Simulation summary

r²SCAN+rVV10 predicts that Bi$_{4}$Te$_{2}$O$_{9}$Br$_{2}$ in No. 99 has a crystallographic density D$_{x}$ of 8.20 g/cc, a signed distance to the hull of all other phases (positive above) of 26 meV/atom and an energy of cohesion of 3.84 eV atom⁻¹.
BEEF-vdW gives SrReN$_{3}$ in No. 9 a crystallographic density D$_{x}$ of 5.10 g/cc.
r2SCAN predicts that Mo$_{3}$Al$_{8}$ in No. 12 has a crystallographic density D$_{x}$ of 5.10 g/cc, a signed distance to the hull of all other phases (positive above) of -22 meV/atom, an energy of cohesion of 4.52 eV atom⁻¹ and a total density of states (TDOS) at E$_{F}$ of 0.04 per eV per atom. In the lab, it shows a density of 5.049 g/cm³ (monoclinic, phase stable above 1403 K, X-ray).
r2SCAN predicts that Ti2AuIn in I4/mmm has a crystallographic density D$_{x}$ of 9.45 g/cc, an energy of cohesion of 4.20 eV atom⁻¹ and a total density of states (TDOS) at E$_{F}$ of 0.646 per eV per atom.
r2SCAN gives AmCl$_{3}$ in No. 176 a crystallographic density D$_{x}$ of 5.73 g/cc, a signed distance to the hull of all other phases (positive above) of -98 meV/atom and an energy of cohesion of 3.86 eV atom⁻¹. Experiment gives it a density of 5.87 g/cm³ (hexagonal, 298 K).
r2SCAN gives Mo$_{3}$B$_{2}$ in No. 127 a crystallographic density D$_{x}$ of 9.05 g/cc, a signed distance to the hull of all other phases (positive above) of 21 meV/atom, an energy of cohesion of 6.25 eV atom⁻¹ and a total density of states (TDOS) at E$_{F}$ of 0.47 per eV per atom. Experimentally, Mo3B2 (P4/mbm) has a density of 9.07 g/cm³ (tetragonal, theoretical density).
r2SCAN gives MgIr$_{4}$Al$_{3}$ in No. 139 a crystallographic density D$_{x}$ of 13.33 g/cc, a signed distance to the hull of all other phases (positive above) of -6 meV/atom, an energy of cohesion of 6.07 eV atom⁻¹ and a total density of states (TDOS) at E$_{F}$ of 0.14 per eV per atom.
r²SCAN+rVV10 predicts that Ca$_{4}$IrN$_{3}$ in No. 38 has a crystallographic density D$_{x}$ of 4.19 g/cc, a signed distance to the hull of all other phases (positive above) of 62 meV/atom, an energy of cohesion of 4.70 eV atom⁻¹ and a total density of states (TDOS) at E$_{F}$ of 0.09 per eV per atom.
r2SCAN predicts that MgNi$_{3}$In$_{2}$ in No. 191 has a crystallographic density D$_{x}$ of 7.14 g/cc, a signed distance to the hull of all other phases (positive above) of 45 meV/atom, an energy of cohesion of 3.57 eV atom⁻¹ and a total density of states (TDOS) at E$_{F}$ of 0.45 per eV per atom.
r2SCAN gives KNi3HgS2 in R-3m a crystallographic density D$_{x}$ of 5.46 g/cc, an energy of cohesion of 3.55 eV atom⁻¹ and a total density of states (TDOS) at E$_{F}$ of 0.425 per eV per atom.
r2SCAN gives BaPtP in No. 198 a crystallographic density D$_{x}$ of 8.51 g/cc, a signed distance to the hull of all other phases (positive above) of -142 meV/atom, an energy of cohesion of 4.96 eV atom⁻¹ and a total density of states (TDOS) at E$_{F}$ of 0.31 per eV per atom.
r2SCAN predicts that MgInSn$_{4}$ in No. 47 has a crystallographic density D$_{x}$ of 6.49 g/cc, a signed distance to the hull of all other phases (positive above) of 164 meV/atom, an energy of cohesion of 2.76 eV atom⁻¹ and a total density of states (TDOS) at E$_{F}$ of 0.47 per eV per atom.
PBE gives La$_{2}$CuPdO$_{2}$ in No. 160 a crystallographic density D$_{x}$ of 6.93 g/cc, a signed distance to the hull of all other phases (positive above) of 135 meV/atom, an energy of cohesion of 5.66 eV atom⁻¹ and a total density of states (TDOS) at E$_{F}$ of 0.18 per eV per atom.
optB86b-vdW gives Ti2O2NI in P21/m a crystallographic density D$_{x}$ of 4.21 g/cc, a signed distance to the hull of all other phases (positive above) of 142 meV/atom and a total density of states (TDOS) at E$_{F}$ of 0.45 per eV per atom.
r²SCAN+rVV10 gives Li$_{3}$CuSi in No. 187 a crystallographic density D$_{x}$ of 2.33 g/cc, a signed distance to the hull of all other phases (positive above) of 114 meV/atom, an energy of cohesion of 2.89 eV atom⁻¹ and a total density of states (TDOS) at E$_{F}$ of 0.32 per eV per atom.
r2SCAN gives CaPaPt$_{2}$P$_{2}$ in No. 164 a crystallographic density D$_{x}$ of 10.20 g/cc, a signed distance to the hull of all other phases (positive above) of -24 meV/atom, an energy of cohesion of 5.72 eV atom⁻¹ and a total density of states (TDOS) at E$_{F}$ of 0.42 per eV per atom.
r2SCAN predicts that NiZrS$_{2}$ in No. 156 has a crystallographic density D$_{x}$ of 5.23 g/cc, a signed distance to the hull of all other phases (positive above) of -6 meV/atom and an energy of cohesion of 5.44 eV atom⁻¹.
r2SCAN gives Mg4Cd2In2Te in I4/mmm a crystallographic density D$_{x}$ of 5.41 g/cc, a signed distance to the hull of all other phases (positive above) of 183 meV/atom, an energy of cohesion of 1.92 eV atom⁻¹ and a total density of states (TDOS) at E$_{F}$ of 0.28 per eV per atom.
r2SCAN gives YAgSe$_{2}$ in No. 113 a crystallographic density D$_{x}$ of 5.99 g/cc, a signed distance to the hull of all other phases (positive above) of -11 meV/atom and an energy of cohesion of 4.45 eV atom⁻¹. Experimentally, YAgSe2 (orthorhombic, AgErSe2 type, P212121) has a density of 5.79 g/cm³ (X-ray density).
r2SCAN predicts that TiRuP in P-62m has a crystallographic density D$_{x}$ of 7.30 g/cc, a signed distance to the hull of all other phases (positive above) of 12 meV/atom, an energy of cohesion of 5.88 eV atom⁻¹ and a total density of states (TDOS) at E$_{F}$ of 0.90 per eV per atom.
r2SCAN gives LiMgHgGa in F-43m a crystallographic density D$_{x}$ of 6.84 g/cc, an energy of cohesion of 1.88 eV atom⁻¹ and a total density of states (TDOS) at E$_{F}$ of 0.30 per eV per atom.
r2SCAN predicts that CaPtSn in Pnma has a crystallographic density D$_{x}$ of 8.76 g/cc, a signed distance to the hull of all other phases (positive above) of -89 meV/atom, an energy of cohesion of 4.66 eV atom⁻¹ and a total density of states (TDOS) at E$_{F}$ of 0.37 per eV per atom.
r2SCAN gives CuGa$_{5}$Se$_{8}$ in No. 111 a crystallographic density D$_{x}$ of 5.18 g/cc, a signed distance to the hull of all other phases (positive above) of 2 meV/atom and an energy of cohesion of 3.40 eV atom⁻¹.
r2SCAN gives LiPdH$_{2}$ in No. 123 a crystallographic density D$_{x}$ of 6.13 g/cc, an energy of cohesion of 2.94 eV atom⁻¹ and a total density of states (TDOS) at E$_{F}$ of 0.185 per eV per atom.
r²SCAN+rVV10 gives BaSrCaO$_{3}$ in No. 156 a crystallographic density D$_{x}$ of 5.08 g/cc, a signed distance to the hull of all other phases (positive above) of 65 meV/atom and an energy of cohesion of 5.48 eV atom⁻¹.
r2SCAN predicts that IrP in No. 62 has a crystallographic density D$_{x}$ of 12.87 g/cc, an energy of cohesion of 5.70 eV atom⁻¹ and a total density of states (TDOS) at E$_{F}$ of 0.326 per eV per atom.
r2SCAN gives GaGe2Sb in R3m a crystallographic density D$_{x}$ of 5.39 g/cc, a signed distance to the hull of all other phases (positive above) of 56 meV/atom, an energy of cohesion of 3.33 eV atom⁻¹ and a total density of states (TDOS) at E$_{F}$ of 0.02 per eV per atom.
r2SCAN predicts that CaZnSi in No. 194 has a crystallographic density D$_{x}$ of 3.51 g/cc, a signed distance to the hull of all other phases (positive above) of -54 meV/atom, an energy of cohesion of 3.27 eV atom⁻¹ and a total density of states (TDOS) at E$_{F}$ of 0.14 per eV per atom.
r²SCAN+D4 gives AlSiSe$_{3}$ in No. 162 a crystallographic density D$_{x}$ of 4.23 g/cc and a signed distance to the hull of all other phases (positive above) of 2 meV/atom.
r²SCAN+rVV10 gives H$_{5}$O$_{2}$F in No. 18 a crystallographic density D$_{x}$ of 1.61 g/cc and an energy of cohesion of 3.49 eV atom⁻¹.
r2SCAN predicts that Pd$_{2}$AuBi in No. 225 has a crystallographic density D$_{x}$ of 14.10 g/cc, a signed distance to the hull of all other phases (positive above) of 25 meV/atom, an energy of cohesion of 3.67 eV atom⁻¹ and a total density of states (TDOS) at E$_{F}$ of 0.33 per eV per atom.
r2SCAN predicts that ScGa in Cmcm has a crystallographic density D$_{x}$ of 4.78 g/cc and a total density of states (TDOS) at E$_{F}$ of 0.66 per eV per atom.